Computed values

Crystal	System	Functional	Remark	Result
Al/H co-doped HfO2 (antipolar o-phase, Pbca, 3.12% Al on cation sites, 1.56% H on anion sites)	stress-free, one quasi-random Hf31AlO63H cell	LDA	not checked against measurements	energy relative to the polar o-phase (Pca2_1) -12.2 meV per formula unit
intermediate in the gas-phase formation of Mo(NH2)2I4 from MoI4 and N2H4 via oxidative addition	triplet, with both the old and the new bonds	ωB97M-V//ωB97X-D3(BJ)	not checked against measurements	ΔH_298 with respect to the isolated reactants -113.9 kJ mol⁻¹
amorphous SiO2 with a surface OH density of 4.1 nm⁻²	reaction O-H* + O-Mg(OH)* → (O)2Mg* + H2O (condensation; following O-H* + MgCp2 → O-Mg(C5H5)* + CpH and then O-Mg(C5H5)* + H2O → O-Mg(OH)* + CpH; the grafted Mg is bonded to one O and two OH of the surface), 1.45 nm² cell	HSE06-D3(BJ)//r2SCAN+rVV10	not checked against measurements; one patch of a glass that a learned potential made; the starting surface has a lower form	energy barrier 0.09 eV; reverse barrier height measured from the adsorbed product state 0.21 eV; overall energy barrier including desorption (largest rise from any state to a subsequent one) 1.05 eV
zinc-doped germanium (Fd-3m) with a substitutional dopant concentration of 3.4×10²⁰ cm⁻³ (0.781 at.%)	periodic array of neutral dopants, at the undoped r2SCAN lattice, no spin-orbit coupling, conduction band edge taken at L	r2SCAN	the same calculation in HSE06 missed its lab check; the band edge that is followed isn't the host's outermost in this method	theoretical Eg(doped) − Eg(undoped), taken between host-like band edges -0.086 eV